First-principles data

1. Li14N6O3P2 (#147): the Bethe-Salpeter equation (on r²SCAN's bands) total oscillator strength density of the lowest-lying bright exciton 2.61 per nm³, energy of the lowest singlet exciton relative to the lowest triplet 76.7 meV, oscillator strength of the first bright exciton along its strongest polarization direction 3.9 per nm³, Bethe-Salpeter binding energy Eb of the first singlet exciton 0.890 eV, energy of the first bright exciton relative to the lowest singlet exciton 167 meV, energy spacing from the lowest singlet exciton (S1) to the first nondark one 167 meV
2. Bi7Sr (#221): r2SCAN heat of formation -0.08 eV/atom
3. Ba2Cs2SeSn (#166): r2SCAN heat of formation -0.98 eV/atom
4. Ca2HgN (P63/mmc): r²SCAN+rVV10 photon-energy span of the hyperbolic band 1.18 eV, CIE 1976 a,b chroma 21, L* 74, red–green coordinate a* 0.00, colour coordinate b* 21, smallest principal plasma frequency ħω_p 2.83 eV